Simulation summary

At the r2SCAN level, near-interfacial V_O defect with one F atom added, a-HfO2 on a-Al2O3 (in the amorphous HfO2, 1.9 Å away from interface 1) (remark: one site in one model; not checked against measurements) shows an E_bind (> 0 if bound) relative to interstitial F 5.2 Å into amorphous HfO2, EF at CBM (a-HfO2) of -0.86 eV.